Simulation summary

When gaseous HfCl3(NiPr2) (name: trichloro(diisopropylamido)hafnium) is calculated with ωB97M-V without VV10//ωB97X-D3(BJ) (remark: not checked against measurements), the average static electronic dipole polarizability is 24.0 Å^3. We ran ωB97M-V//ωB97X-D3(BJ) on gaseous PH2(OEt) (name: ethoxyphosphine) and found that its proportion of P 3p character in the vertically ionised molecular orbital is 63 %, its proportion of P 3s character in the vertically ionised molecular orbital is 15 %, its proportion of H 1s character in the vertically ionised molecular orbital is 10 %, its proportion of O 2p character in the vertically ionised molecular orbital is 5 % and its rms radius of the orbital vacated by ionization without geometry relaxation is 1.5 Å. We ran B2GP-PLYP-D3(BJ)//ωB97X-D3(BJ) on the gas-phase dissociative ionization e⁻ + CrCl2 → CrCl⁺ + Cl + 2 e⁻ (remark: not checked against measurements) and found that its reaction threshold energy from thermochemistry at 0 K is 12.00 eV. We ran optB88-vdW//rev-vdW-DF2 on decomposition of surface-bound cyclo[C(C(C)(CH2))CCHC(CH2)CHCH] to adsorbed cyclo[C(C(C)(CH2))CCC(CH2)CHCH] and adsorbed H over Ru(10-15) (remark: not checked against measurements) and found that its ΔE_r (each adsorbed species calculated separately) is -0.17 eV. When Cl_i defect in amorphous In-Zn oxide, cation ratio In:Zn = 5:1 (charge -1, as a chloride ion, with Cl bonded to In at 2.56 Å, In at 2.76 Å, In at 2.94 Å) is calculated with DFT-r2SCAN (remark: a learned potential made the glass), the highest harmonic wavenumber of the defect with the host atoms frozen is 254 cm-1 and the QTAIM charge of that Cl atom is -0.69 e. We ran transition-state theory on r2SCAN+rVV10 on the reaction AlMe2(OiPr) → AlMe(OiPr)* + Me* (AlMe2(OiPr) = isopropoxodimethylaluminium) at a full inhibitor layer of butanethiol (bound by BuSH → C4H9* + S* + ½ H2; 2.7 per nm²) on pristine W(110) (lateral cell area 1.48 nm², under 10 Pa of gas) (remark: not checked against measurements; from a constrained structure, not a true saddle; the inhibitors move aside, over an unknown barrier; the top may be a constrained point on the way into the layer; with estimated vibrations) and found that its log10 of the forward prefactor in s⁻¹ at 250 °C, with the adsorbed state as the initial state is 13.5 and its log10 of the first-order rate constant for reaction of the adsorbed species, in s⁻¹, at 250 °C is 6.2. When the etch step (*Si)2(*SiH)SiF + HF(g) → (*Si)(*SiH)SiF2 + *SiH (HF breaking the Si-Si back bond; biaxially strained by +2%) on silicon (100) surface in the 2×1 reconstruction with one hydrogen atom at each end of every dimer (1.23 nm² surface cell) is calculated with rev-vdW-DF2//r2SCAN+rVV10 (remark: r2SCAN+rVV10 missed its lab check on barriers), the E(TS) − E(adsorbed reactants) is 1.47 eV, the barrier height relative to the separated reactants is 1.10 eV and the reverse barrier is 1.91 eV. We ran HSE06 on r2SCAN geometries on the recoil ejection of CH3 from the surface of α-cristobalite SiO2(101) with 4.9 Si-CH3 per nm² (entire CH3 fragment knocked perpendicularly away from the surface, initially held by 1 C–Si bond with its C atom 0.70 Å lower than the highest atom, lateral cell area 1.63 nm², 0 K) (remark: not checked against measurements) and found that its energy required to fully detach neutral CH3 without re-optimisation of either fragment is 4.59 eV.